Computed values

Compound & System & Method & Remark & Isotropic ⁷⁵As hyperfine coupling a [MHz] & Axial ⁷⁵As hyperfine coupling b (A∥ = a + 2b) [MHz] \\
\hline
GaAs & nearest-neighbor O_{As}–Ga_{As} pair, charge 0, spin 1/2, about C1 symmetry, nucleus: As with 4 Ga at 2.44 to 2.60 Å, 3.8 Å from the atom with the most spin & HSE06 hybrid DFT & the isotropic part lacks core polarization; in a test radical the isotropic part was over 25% off the all-electron value & 45.6 & 8.87 \\